DFT results

crystal, symmetry, functional, calculated excess of the least direct gap over the band gap by DD-RSH-CAM [eV]
ordered AgIn₀.₅Ga₀.₅Te₂, I4̄, DD-RSH-CAM with spin-orbit coupling, 0.00
LuAgRb₂F₆, I4/m, DD-RSH-CAM with spin-orbit coupling, 0.22
rock-salt MgS, Fm3̄m, DD-RSH-CAM, 0.97
AlNaF₄, Cmcm, DD-RSH-CAM, 0.00
Sr2Y2O5, Pbam, DD-RSH-CAM with spin-orbit coupling, 0.13
Mg2ZnS3, Cmc21, DD-RSH-CAM with spin-orbit coupling, 0.00
GaInZnO₄, R3m, DD-RSH-CAM with spin-orbit coupling, 0.00
CaFe2O4-type Y₂SrO₄, -, DD-RSH-CAM with spin-orbit coupling, 0.00
Al₂C₃N₆, R3̄c, DD-RSH-CAM, 0.02
UCa₃O₆, R3̄, DD-RSH-CAM with spin-orbit coupling, 0.00
wurtzite-derived ZnSiN₂, -, DD-RSH-CAM with spin-orbit coupling, 0.37
Al₃Sr₃N₅, P1̄, DD-RSH-CAM with spin-orbit coupling, 0.20
Zn₄OSe₃, P4̄3m, DD-RSH-CAM with spin-orbit coupling, 0.00
NaGaO2, Pna21, DD-RSH-CAM with spin-orbit coupling, 0.00
TaZn₂N₃, Cmc2₁, DD-RSH-CAM with spin-orbit coupling, 0.04
InCu₂BSe₄, I4̄, DD-RSH-CAM with spin-orbit coupling, 0.00